First-principles data

Q: What does r²SCAN give for monoclinic SrPt2As2 [#14] (temperature: 300)?
A: The κph ∥ c (300 K, BTE, r2SCAN) is 7.12 W m-1 K-1.